Calculated properties

Task: estimate the r²SCAN result for an O atom (bonded to 1 In and 3 Zn; 3.92 Å from the defect) at interstitial H (charge -1; as H on metal; nearest metals Zn at 1.6 Å, In at 2.1 Å, Zn at 2.1 Å, Ga at 3.0 Å and In at 3.2 Å) in amorphous InGaZnO4 of low density (4.75 g/cm³) (remark: not checked against measurements; a learned potential made the glass; usually not the lowest form at this charge; without the cell's charged background, about 0.2 eV higher per unit of positive charge; with the core hole its sign may differ).
Answer: initial-state O 1s binding-energy shift (relative to its element's mean in the defect-free film) -0.23 eV and initial-state O 1s binding-energy shift (relative to the same atom without the defect) 0.01 eV